{"compound": "orthorhombic Ag2CaS4Si", "space_group": "I222", "method": "DFT-HSE06", "calculated Eg [eV]": 1.44}
{"compound": "triclinic LaY8Al15N24 (lanthanum yttrium aluminum nitride)", "space_group": "P1", "system": "without spin polarization", "method": "r2SCANh", "calculated Eg [eV]": 3.22}
{"compound": "triclinic As7Cs7S15Si", "space_group": "P1", "method": "r2SCAN+rVV10", "calculated Eg [eV]": 1.90}
{"compound": "hexagonal As2Ca2In2Te", "space_group": "P6_3/mmc", "method": "DFT-HSE06", "calculated Eg [eV]": 0.76}
{"compound": "BiAlWO6", "space_group": "P21/c", "method": "DD-r2SCANH with spin-orbit coupling", "calculated Eg [eV]": 4.20}
{"compound": "CaBi4O9", "space_group": "P2/c", "method": "DFT-HSE06", "calculated Eg [eV]": 2.19}
{"compound": "triclinic Li12Cu10Te11 (lithium copper telluride)", "space_group": "P1", "method": "DD-r2SCANH with spin-orbit coupling", "calculated Eg [eV]": 2.00}
{"compound": "TlSbO3", "space_group": "R3m", "method": "HSEsol", "calculated Eg [eV]": 1.67}
{"compound": "BaCN2", "space_group": "R-3m", "method": "DFT-HSE06", "calculated Eg [eV]": 4.05}
{"compound": "orthorhombic Zn29In2O32 (zinc indium oxide)", "space_group": "Amm2", "method": "DFT-HSE06", "calculated Eg [eV]": 1.95}
{"compound": "monoclinic Br3F5Pt2", "space_group": "P2/c", "method": "DFT-HSE06", "calculated Eg [eV]": 2.35}
{"compound": "cubic Cs12F10SiTe3", "space_group": "Im-3m", "method": "DFT-HSE06", "calculated Eg [eV]": 3.24}
{"compound": "tetragonal C2MgN2Zr3", "space_group": "P4/mmm", "method": "DFT-r2SCAN", "calculated Eg [eV]": 0.00}
{"compound": "orthorhombic BiCu2S4Sb", "space_group": "Pmc2_1", "method": "DFT-HSE06", "calculated Eg [eV]": 1.43}
{"compound": "tetragonal AsCa2MoO12PTh", "space_group": "I4_1md", "method": "DFT-HSE06", "calculated Eg [eV]": 5.61}
{"compound": "rhombohedral ordered Ge0.125Si0.875", "space_group": "R-3m", "method": "DFT-HSE06", "calculated Eg [eV]": 0.84}
{"compound": "monoclinic ZrTiMoO7 (zirconium titanium molybdenum oxide)", "space_group": "P2_1/c", "method": "DFT-HSE06", "calculated Eg [eV]": 3.97}
{"compound": "monoclinic Al7BN8", "space_group": "Cm", "method": "r2SCAN+rVV10", "calculated Eg [eV]": 4.31}
{"compound": "Mg3NiTi4O12", "space_group": "R-3", "method": "DFT-HSE06", "calculated Eg [eV]": 4.62}
{"compound": "orthorhombic NiAl2O4 (nickel aluminate)", "space_group": "Pnma", "method": "r2SCAN+U", "calculated Eg [eV]": 4.39, "measured": "NiAl2O4 (spinel, Fd-3m): optical gap = 3.34 eV (ceramic, 298 K, direct-transition plot, UV-Vis absorption)"}
{"compound": "Hf21TlGeC14Sb13", "space_group": "R3", "method": "DFT-r2SCAN", "calculated Eg [eV]": 0.00}
{"compound": "trigonal Ag12Cu10I32Li12Se3", "space_group": "P3", "method": "r2SCAN+rVV10", "calculated Eg [eV]": 0.00}
{"compound": "monoclinic K4AlSe3 (potassium aluminum selenide)", "space_group": "C2/m", "method": "r2SCAN+rVV10", "calculated Eg [eV]": 2.10}
{"compound": "triclinic BiI30IrSb4Sc4", "space_group": "P1", "method": "DFT-HSE06", "calculated Eg [eV]": 2.76}